PuZnF5 in C2/c, monoclinic
functional: r2SCAN+U
sizes of spin moments (with spin-orbit coupling, Pu): 4.20 μB

Ba6Tl5 in Immm
functional: DFT (r2SCAN)
sizes of spin moments (with spin-orbit coupling, Tl): 0.34 μB
net spin moment (with spin-orbit coupling): 1.06 μB per formula unit